Calculated properties

G0W0@ωB97X-D3(BJ)//ωB97X-D3(BJ) run on gaseous GaMe2(SH), name: dimethyl(sulfanyl)gallium (remark: not checked against measurements) finished: electron binding energy of occupied level 2, numbered downward from the highest with degenerate levels taken together = 10.2 eV, electron binding energy of occupied level 3, numbered downward from the highest with degenerate levels taken together = 10.4 eV, electron binding energy of occupied level 4, numbered downward from the highest with degenerate levels taken together = 13.2 eV, electron binding energy of occupied level 5, numbered downward from the highest with degenerate levels taken together = 14.2 eV, electron binding energy of occupied level 6, numbered downward from the highest with degenerate levels taken together = 14.6 eV, electron binding energy of occupied level 7, numbered downward from the highest with degenerate levels taken together = 22.0 eV
HSE06-D3(BJ)//r2SCAN+rVV10 with a ωB97M-V cluster correction run on (111) surface of germanium with every outermost atom terminated by a single hydrogen atom, etch step (*Ge)SiF3 → *GeF + SiF2(g) (SiF2 leaving), cell area 1.25 nm² (remark: r2SCAN+rVV10 missed its lab check on desorption) finished: energy of reaction to form the isolated products = 2.83 eV, energy required to desorb the volatile reaction product = 0.39 eV
r2SCAN meta-GGA run on Mg at the W Σ3 (111) symmetric tilt GB with [1-10] tilt axis (bcc), solute on the W site 2.0 Å away from the interface plane, boundary area of 0.70 nm² per solute atom (remark: this method missed its lab check) finished: dopant or impurity segregation energy, bulk W substitutional site as zero (negative if trapped) = -0.49 eV
r2SCAN+rVV10 run on wurtzite GaN (11-20) slab model (space group P63mc, 10 cation layers, no substrate), 3 H2O adsorbed on each surface per 29 Å² cell (remark: not checked against measurements) finished: cation interlayer relaxation Δd_1,2 vs. bulk (counted from the surface inward, top and bottom averaged) = 53.5 %, cation interlayer relaxation Δd_2,3 vs. bulk (counted from the surface inward, top and bottom averaged) = 1.6 %, cation interlayer relaxation Δd_3,4 vs. bulk (counted from the surface inward, top and bottom averaged) = -1.0 %, cation interlayer relaxation Δd_4,5 vs. bulk (counted from the surface inward, top and bottom averaged) = 0.3 %, cation interlayer relaxation Δd_5,6 vs. bulk (counted from the surface inward, top and bottom averaged) = -0.5 %